Computed values

At the ωB97X-D3(BJ) level, gaseous MgCp(NCO)⁺ (doublet, cation of: (cyclopentadienyl)(isocyanato)magnesium) shows a shortest Mg-C distance (center to ligand) of 2.416 Å, a longest Mg-C distance (center to ligand) of 2.446 Å, a Mg-N distance of 1.828 Å and a Cp-Mg-N angle of 178 degrees.

At the PBE0-D3(BJ) level, gaseous Mg(iPrCp)2 shows a shortest Mg-C distance (centre to ligand) of 2.314 Å, a longest Mg-C distance (centre to ligand) of 2.337 Å, an intrinsic atomic orbital charge on the central Mg of 1.79 e and a Bader charge on the central Mg of 1.71 e.

According to PBE0-D3(BJ), gaseous MgCp2(py) (py: pyridine) has a shortest Mg-C distance (centre to ligand) of 2.380 Å, a longest Mg-C distance (centre to ligand) of 2.470 Å, a Mg-N distance (centre to ligand) of 2.209 Å, an intrinsic atomic orbital charge on the central Mg of 1.74 e and a Bader charge on the central Mg of 1.73 e.